Q: What does TASK on r2SCAN geometries give for rhombohedral (R3m) InGaZnO4 in which 6.25% of the In is replaced by Nb ([Nb] = 7.7×10²⁰ cm⁻³) (crystal with Ga and Zn in separate layers, periodic array of neutral dopants, at the undoped r2SCAN lattice, site symmetry 3m, no spin-orbit coupling) (remark: not checked against measurements; another form is close in energy, and other methods may prefer it; dopant states pin the Fermi level, so the carrier count is an estimate)?
A: The band center of the lowest majority-spin Nb d-derived CB state above the valence-band maximum is 3.54 eV, the E_min(Nb d, majority spin, CB) − E_VBM is 3.54 eV, the top of the lowest Nb d level in the majority-spin channel of the conduction band above the valence band maximum is 3.54 eV, the electron occupancy of the lowest spin-up (majority) Nb d level in the conduction band is 1 % and the niobium share of the lowest majority-spin Nb d band in the conduction band is 75 %.